r²SCAN gives rutile-type SiO2 a Si 3p PDOS per atom integrated over occupied states of 0.9, a Si 3p-band center vs. VBM (occupied states) of -6.43 eV, an O 2p PDOS per atom integrated over occupied states of 5.1 and an O 2p-band center vs. VBM (occupied states) of -4.38 eV.
r²SCAN gives Mg3Ga12Al (P4/mmm, no. 123) a Ga 4s PDOS per atom integrated over occupied states of 1.3, an EF-referenced center of mass of the occupied Ga 4s partial DOS of -5.62 eV, a Ga 4p PDOS per atom integrated over occupied states of 2.1, an EF-referenced center of mass of the occupied Ga 4p partial DOS of -4.11 eV, an Al 3p PDOS per atom integrated over occupied states of 1.8 and an EF-referenced center of mass of the occupied Al 3p partial DOS of -5.09 eV.
r²SCAN predicts that Sc2Hf4Ga3N3 (C2/c, no. 15) has a Ga 4p PDOS per atom integrated over occupied states of 2.3, an EF-referenced center of mass of the occupied Ga 4p partial DOS of -2.52 eV, a N 2p PDOS per atom integrated over occupied states of 4.1 and an EF-referenced center of mass of the occupied N 2p partial DOS of -5.33 eV.
r²SCAN predicts that V2FePt8 (C2/m, no. 12) has a V 3d PDOS per atom integrated over occupied states of 3.8, an EF-referenced center of mass of the occupied V 3d partial DOS of -2.38 eV, a Fe 3d PDOS per atom integrated over occupied states of 6.4, an EF-referenced center of mass of the occupied Fe 3d partial DOS of -3.91 eV, a Pt 5d PDOS per atom integrated over occupied states of 8.9 and an EF-referenced center of mass of the occupied Pt 5d partial DOS of -3.79 eV.
r²SCAN predicts that ordered Ba1.5Sr0.5AmIrO6 (P-4, no. 81) has an Ir 5d PDOS per atom integrated over occupied states of 6.5, an EF-referenced center of mass of the occupied Ir 5d partial DOS of -4.02 eV, an O 2p PDOS per atom integrated over occupied states of 4.9 and an EF-referenced center of mass of the occupied O 2p partial DOS of -3.96 eV.
r²SCAN gives YPt3Ga2 (P63/mmc) a Ga 4p PDOS per atom integrated over occupied states of 2.3 and an EF-referenced center of mass of the occupied Ga 4p partial DOS of -4.10 eV.
r2SCAN+rVV10 gives InTeS (Cmcm) an In 5s PDOS per atom integrated over occupied states of 1.0, an EF-referenced center of mass of the occupied In 5s partial DOS of -6.51 eV, an In 5p PDOS per atom integrated over occupied states of 1.6, a Te 5s PDOS per atom integrated over occupied states of 1.8, an EF-referenced center of mass of the occupied Te 5s partial DOS of -11.52 eV and a Te 5p PDOS per atom integrated over occupied states of 4.1.
r2SCAN+U+rVV10 gives Rb2CuCl3F (Amm2, no. 38) a F 2p PDOS per atom integrated over occupied states of 5.8 and a F 2p-band center vs. VBM (occupied states) of -2.89 eV.
r2SCAN+U gives CaNiCoF6 (P42nm) a Ni 3d PDOS per atom integrated over occupied states of 8.1, a Ni 3d-band center vs. VBM (occupied states) of -2.43 eV, a Co 3d PDOS per atom integrated over occupied states of 7.1, a Co 3d-band center vs. VBM (occupied states) of -2.06 eV, a F 2p PDOS per atom integrated over occupied states of 5.8 and a F 2p-band center vs. VBM (occupied states) of -3.68 eV.
r²SCAN gives pyrite-type OsS2 (Pa-3) an Os 5d PDOS per atom integrated over occupied states of 6.9, an Os 5d-band center vs. VBM (occupied states) of -2.08 eV, a S 3p PDOS per atom integrated over occupied states of 4.2 and a S 3p-band center vs. VBM (occupied states) of -4.89 eV.
r²SCAN predicts that BaIr2Si2 (I4/mmm, no. 139) has a Ba 5p PDOS per atom integrated over occupied states of 6.0, an EF-referenced center of mass of the occupied Ba 5p partial DOS of -13.69 eV, an Ir 5d PDOS per atom integrated over occupied states of 8.2, an EF-referenced center of mass of the occupied Ir 5d partial DOS of -3.63 eV, a Si 3p PDOS per atom integrated over occupied states of 3.0 and an EF-referenced center of mass of the occupied Si 3p partial DOS of -3.87 eV.
r²SCAN predicts that ScNiRhAu (Pmmm, no. 47) has an Au 5d PDOS per atom integrated over occupied states of 9.5 and an EF-referenced center of mass of the occupied Au 5d partial DOS of -5.21 eV.
r2SCAN+rVV10 gives ordered Rb0.5Li0.5LaS2 (Cmcm, no. 63) a Rb 4p PDOS per atom integrated over occupied states of 6.0, a Rb 4p-band center vs. VBM (occupied states) of -9.56 eV, a La 5d PDOS per atom integrated over occupied states of 1.8, a La 4f PDOS per atom integrated over occupied states of 0.2, a La 4f-band center vs. VBM (occupied states) of -0.78 eV and a S 3p PDOS per atom integrated over occupied states of 4.9.
r²SCAN gives K3AcSb2O6 (P-3m1, no. 164) a Sb 5s PDOS per atom integrated over occupied states of 1.3, a Sb 5s-band center vs. VBM (occupied states) of -6.09 eV, a Sb 5p PDOS per atom integrated over occupied states of 1.8, a Sb 5p-band center vs. VBM (occupied states) of -2.74 eV, an O 2p PDOS per atom integrated over occupied states of 5.0 and an O 2p-band center vs. VBM (occupied states) of -1.83 eV.
r²SCAN predicts that YNi4Sn2 (I4/mcm, no. 140) has a Sn 5p PDOS per atom integrated over occupied states of 3.1 and an EF-referenced center of mass of the occupied Sn 5p partial DOS of -3.72 eV.
r²SCAN gives MnFeAl2 (Pmmm, no. 47) a Mn 3d PDOS per atom integrated over occupied states of 5.8, an EF-referenced center of mass of the occupied Mn 3d partial DOS of -2.80 eV, a Fe 3d PDOS per atom integrated over occupied states of 6.9, an EF-referenced center of mass of the occupied Fe 3d partial DOS of -2.37 eV, an Al 3p PDOS per atom integrated over occupied states of 2.4 and an EF-referenced center of mass of the occupied Al 3p partial DOS of -3.98 eV.